Formula  Symmetry  Method  Result
Na₂YNpO₆  P2₁/c  r²SCAN  energy offset of the second conduction band from the first 0.00 eV; effective mass of holes 4.0 m_e; effective hole mass for density of states calculations 8.2 m_e; effective density of states for holes at T = 300 K 5.9e+20 per cm³; VB1–VB2 splitting 0.00 eV
KLi₂LaCl₆  R3  r2SCAN+rVV10  energy offset of the second conduction band from the first 0.04 eV; effective mass of holes 5.8 m_e; effective hole mass for density of states calculations 9.1 m_e; effective density of states for holes at T = 300 K 6.9e+20 per cm³; VB1–VB2 splitting 0.00 eV
NaBa₂AmO₆  Fm-3m  r²SCAN  energy offset of the second conduction band from the first 0.00 eV; VB1–VB2 splitting 0.73 eV
CaLaNpO₆  P-31c  r²SCAN  energy offset of the second conduction band from the first 0.00 eV; effective mass of holes 3.2 m_e; effective hole mass for density of states calculations 3.7 m_e; effective density of states for holes at T = 300 K 1.8e+20 per cm³; VB1–VB2 splitting 0.17 eV
LaF3  P-3c1  r²SCAN  energy offset of the second conduction band from the first 0.00 eV; effective mass of holes 2.5 m_e; effective hole mass for density of states calculations 3.3 m_e; effective density of states for holes at T = 300 K 1.5e+20 per cm³; VB1–VB2 splitting 0.02 eV
CeCu2Cl6  R3  r2SCAN+rVV10  energy offset of the second conduction band from the first 0.08 eV; effective mass of holes 17 m_e; effective hole mass for density of states calculations 16 m_e; effective density of states for holes at T = 300 K 1.6e+21 per cm³; VB1–VB2 splitting 0.00 eV
Li₂PmNpO₆  R-3  r²SCAN  energy offset of the second conduction band from the first 0.82 eV; effective mass of holes 3.3 m_e; effective hole mass for density of states calculations 12 m_e; effective density of states for holes at T = 300 K 1e+21 per cm³; VB1–VB2 splitting 0.01 eV
Na₂LaNpO₆  P2₁/c  r²SCAN  energy offset of the second conduction band from the first 0.00 eV; effective mass of holes 4.3 m_e; effective hole mass for density of states calculations 7.4 m_e; effective density of states for holes at T = 300 K 5.1e+20 per cm³; VB1–VB2 splitting 0.00 eV
LaAl(PO₄)₂  P-3  r²SCAN  energy offset of the second conduction band from the first 0.02 eV; effective mass of holes 3.1 m_e; effective hole mass for density of states calculations 6.5 m_e; effective density of states for holes at T = 300 K 4.2e+20 per cm³; VB1–VB2 splitting 0.00 eV
K₂InNpO₆  Fm-3m  r²SCAN  energy offset of the second conduction band from the first 0.87 eV; effective mass of holes 2.5 m_e; effective hole mass for density of states calculations 17 m_e; effective density of states for holes at T = 300 K 1.7e+21 per cm³; VB1–VB2 splitting 0.00 eV
Li₂InNpO₆  R3  r²SCAN  energy offset of the second conduction band from the first 0.51 eV; effective mass of holes 1.8 m_e; effective hole mass for density of states calculations 5.2 m_e; effective density of states for holes at T = 300 K 3e+20 per cm³; VB1–VB2 splitting 0.27 eV
Ba₂LaF₇  Cm  r²SCAN  energy offset of the second conduction band from the first 0.00 eV; effective mass of holes 6.7 m_e; effective hole mass for density of states calculations 19 m_e; effective density of states for holes at T = 300 K 2.1e+21 per cm³; VB1–VB2 splitting 0.22 eV
La3NpO8  Cmcm  r²SCAN  energy offset of the second conduction band from the first 0.00 eV; effective mass of holes 3.1 m_e; effective hole mass for density of states calculations 4.5 m_e; effective density of states for holes at T = 300 K 2.4e+20 per cm³; VB1–VB2 splitting 0.00 eV
Li₂SrThF₈  I-4  r²SCAN  energy offset of the second conduction band from the first 0.05 eV; effective mass of holes 15 m_e; effective hole mass for density of states calculations 28 m_e; effective density of states for holes at T = 300 K 3.7e+21 per cm³; VB1–VB2 splitting 0.00 eV
Na3NpO4(OH)2  Fdd2  r²SCAN  energy offset of the second conduction band from the first 0.00 eV; effective mass of holes 10 m_e; effective hole mass for density of states calculations 15 m_e; effective density of states for holes at T = 300 K 1.5e+21 per cm³; VB1–VB2 splitting 0.00 eV
KLaP₄O₁₂  P2₁  r²SCAN  energy offset of the second conduction band from the first 0.00 eV; effective mass of holes 6.1 m_e; effective hole mass for density of states calculations 8.6 m_e; effective density of states for holes at T = 300 K 6.4e+20 per cm³; VB1–VB2 splitting 0.00 eV